Computed values

| Compound | Space group | Case | Functional | Remark | Result |
|---|---|---|---|---|---|
| Al2BPAs2 | P3m1 | +1% biaxial strain in the (0001) plane, other dimensions held | LDA | - | energy relative to the unstrained structure 2.220 meV per atom; average in-plane stress (tensile positive) 1.891 GPa |
| LaYBi2 | No. 166 | ε_biax = +1% in the (10-10) plane | MACE-MPA-0 (machine-learned potential) | - | energy relative to the unstrained structure 1.814 meV per atom; average in-plane stress (tensile positive) 0.837 GPa |
| KRb3Ag4Se4 | No. 107 | +3.6% [001]/[110] shear strain | r2SCAN | - | energy relative to the unstrained structure 1.095 meV per atom; shear stress 0.350 GPa |
| Ba2Pd2SiGe5 | No. 38 | +3.6% [010]/[100] shear strain | OFR2 | doubtful | energy relative to the unstrained structure 1.950 meV per atom |
| anti-CdI2-type Ti2O | P-3m1 | +4.5% shear strain between [11-20] and [1-100] | PET-OMat-S (machine-learned potential) | - | energy relative to the unstrained structure 8.325 meV per atom; shear stress 5.049 GPa |
| GaAl2P2Sb | No. 119 | ε_biax = +1% in the (001) plane | MS2 | - | energy relative to the unstrained structure 1.733 meV per atom; average in-plane stress (tensile positive) 1.184 GPa |
| CaCo2O6 | P-31m | +2.25% uniaxial strain along [11-20], other dimensions held | PET-OMat-S (machine-learned potential) | - | energy relative to the unstrained structure 3.328 meV per atom; uniaxial stress σ (positive in tension) 3.960 GPa |
| wurtzite BeSe | - | ε_biax = +3% in the (11-20) plane | mBEEF | - | energy relative to the unstrained structure 17.07 meV per atom; average in-plane stress (tensile positive) 5.196 GPa |
| Sb2Se2Te | No. 166 | -3% [0001] uniaxial strain | r2SCAN+D3(BJ) | - | energy relative to the unstrained structure 2.733 meV per atom; uniaxial stress σ (positive in tension) -1.016 GPa |
| TaRh2 | No. 63 | (010) in-plane biaxial strain of -3.6%, no out-of-plane cell relaxation | SevenNet-l3i5 (machine-learned potential) | - | energy relative to the unstrained structure 77.83 meV per atom; average in-plane stress (tensile positive) -25.55 GPa |
| chalcopyrite MgSiP2 | - | +2% [110] uniaxial strain | BLYP | - | energy relative to the unstrained structure 2.402 meV per atom; uniaxial stress σ (positive in tension) 1.749 GPa |
| wurtzite CdS | No. 186 | (0001) in-plane biaxial strain of +4.5%, no out-of-plane cell relaxation | Stillinger-Weber (force field) | - | energy relative to the unstrained structure 44.76 meV per atom; average in-plane stress (tensile positive) 5.926 GPa |
| RbCdCl3 | No. 194 | ε_biax = +1.5% in the (10-10) plane | PET-OMat-S (machine-learned potential) | - | energy relative to the unstrained structure 1.209 meV per atom; average in-plane stress (tensile positive) 0.404 GPa |
| α-CaF2 | - | +3.38% [110]/[001] shear strain | PBEsol | - | energy relative to the unstrained structure 1.553 meV per atom; shear stress 1.106 GPa |
| zinc-blende ZnS | No. 216 | -2% [001] uniaxial strain | PBEsol+U+D3(BJ)-ATM | - | energy relative to the unstrained structure 1.307 meV per atom; uniaxial stress σ (positive in tension) -1.072 GPa |
| MgSiO3 post-perovskite | - | +2.25% [010]/[100] shear strain | TM | - | energy relative to the unstrained structure 1.215 meV per atom; shear stress 2.108 GPa |
| 1T-SnSe2 | P-3m1 | +1.5% uniaxial strain along [11-20] | r2SCAN+D3(BJ) | - | energy relative to the unstrained structure 1.765 meV per atom; uniaxial stress σ (positive in tension) 1.411 GPa |
| Ga3P2Sb | No. 119 | ε_biax = +2.4% in the (001) plane | r2SCAN | - | energy relative to the unstrained structure 9.601 meV per atom; average in-plane stress (tensile positive) 2.767 GPa |
| K2PbSe2O8 | R-3m | -1.6% biaxial strain in the (11-20) plane | PET-OMat-S+D3(BJ) (machine-learned potential) | - | energy relative to the unstrained structure 2.077 meV per atom; average in-plane stress (tensile positive) -1.345 GPa |
| Ba2SeH2 | No. 139 | ε_biax = +0.5% in the (100) plane | r2SCAN | - | energy relative to the unstrained structure 0.318 meV per atom; average in-plane stress (tensile positive) 0.416 GPa |
| GaAl2P3 | I-4m2 | +1.2% uniaxial strain along [001] | MACE-MPA-0+D3(BJ) (machine-learned potential) | - | energy relative to the unstrained structure 0.652 meV per atom; uniaxial stress σ (positive in tension) 0.881 GPa |
| zinc-blende GaSb | No. 216 | ε_biax = -1% in the (001) plane | PBEsol | - | energy relative to the unstrained structure 1.463 meV per atom; average in-plane stress (tensile positive) -0.859 GPa |
| NiPtCu8 | No. 83 | ε_biax = +0.8% in the (001) plane | r2SCAN | - | energy relative to the unstrained structure 0.676 meV per atom; average in-plane stress (tensile positive) 1.074 GPa |
| wurtzite MgSe | - | ε_biax = +1.2% in the (10-10) plane | PBEsol | - | energy relative to the unstrained structure 1.413 meV per atom; average in-plane stress (tensile positive) 0.750 GPa |